First-principles data

hydroxylated monoclinic HfO2(-111), with 2.3 terminal OH and 2.3 bridging OH per nm², N atom (in C12H30HfN3; bonded to 2 C and Hf, and to Hf of the surface; one of 2 alike) of the adsorbed product of the step O-H* + Hf(NEt2)4 → O-Hf(NEt2)3* + HNEt2, coverage 0.76 per nm² | HSE06 ΔSCF on r²SCAN+rVV10 geometries (remark: not checked against measurements; the product may have lower forms) | ΔBE(N 1s) relative to N bonded to 2 C and Hf in Hf(NEt2)4(g) 0.36 eV